DFT results

crystal & symmetry & system & theory & remark & result \\
\hline
Al1 C1 Ti2 & #194 & cobalt dopant on a carbon site (CoC) & RPBE on r2SCAN geometries & not checked against measurements & E_sol(Co), μ_Co = E_bulk(Co), μC = E(diamond) 5.10 eV \\
amorphous Si-O-C network in which 9% of the atoms are C and none are H (model stoichiometry Si42C10O64) & - & one Ar atom, at one cell's lowest site, centred 3.33 Å from the nearest atom of the undisturbed glass, closest contact Ar to O 3.33 Å & rev-vdW-DF2 on r2SCAN+rVV10 geometries & not checked against measurements; the glass is a bond-switching model & E_sol (vs. free gas, < 0 if bound) -0.24 eV \\